{"compound": "α-cristobalite SiO2(101) with 4.9 single silanols per nm²", "system": "reaction O-GaEt2* + NH3 → O-GaEt(NH2)* + C2H6 (co-reactant's ligand exchange; following O-H* + GaEt3 → O-GaEt2* + C2H6; the grafted Ga is bonded to one O and one OH of the surface), 1.63 nm² cell", "method": "rev-vdW-DF2//r2SCAN+rVV10", "remark": "r2SCAN+rVV10 missed its lab check on barriers", "Ea (relative to the adsorbed state) [eV]": 1.14, "ETS relative to separated reactants [eV]": 0.22, "reverse activation energy from the adsorbed products [eV]": 0.86}
{"compound": "otherwise Cl-covered Si(001)-2×1", "system": "reaction BH3(g) → BH2* + H* (dissociative adsorption) at the two atoms of one dimer (bare Si and bare Si), 2.36 nm² cell", "method": "rev-vdW-DF2//r2SCAN+rVV10", "remark": "r2SCAN+rVV10 missed its lab check on barriers; a higher saddle may lie on the way; the saddle covers only a later part of the step", "activation energy from the start of the reaction path [eV]": 0.03, "ETS relative to separated reactants [eV]": -2.04, "reverse barrier [eV]": 0.07}
{"compound": "otherwise H-passivated Si(110) surface", "system": "reaction SiH2Cl* → SiH* + HCl(g) (elimination from an adsorbed fragment; the group's Cl leaves with one of its own H atoms) at two bonded surface atoms (Ge-SiH2Cl and Ge-H), surface cell area 1.25 nm²", "method": "ωB97M-V//r2SCAN+rVV10", "remark": "not checked against measurements", "ΔE‡ [eV]": 3.10, "reverse activation energy from the adsorbed products [eV]": 0.23, "overall energy barrier including desorption (largest rise from any state to a later one) [eV]": 3.10}
{"compound": "amorphous Si3N4 with 4.3 NH2 and 4.3 NH per nm²", "system": "reaction OctSH → C8H17S* + H* (by S-H scission, opening one of the surface's Si-N bonds; OctSH = 1-octanethiol), 2.33 nm² cell", "method": "HSE06-D3(BJ)//r2SCAN+rVV10", "remark": "r2SCAN+rVV10 missed its lab check on barriers; its edge-sharing tetrahedra may be unusually reactive; one patch of a glass that a learned potential made; the slab has a lower form", "activation energy Ea referenced to the adsorbed state [eV]": 1.03, "ETS relative to the separated reactants [eV]": -0.17}